Calculations on P at a vacancy trap on the Si sublattice of Si2 V1 [P6<sub>2</sub>22, No. 180] (P next to 5 V and 9 Si) with DFT (r2SCAN) yield a shortest P-V distance of 2.45 Å, a shortest P-Si distance of 2.48 Å and a distance of P from the nearest ideal Si site (a vacated one) of 0.04 Å.